crystal  case  method  remark  ΔE_site relative to the average oxygen site (charge +1) [eV]
interstitial H in non-crystalline InGaZnO4  average for O sites with 2 In, 1 Ga and 1 Zn nearest neighbors  DFT-r2SCAN  a learned potential made the glass; not checked against measurements  0.19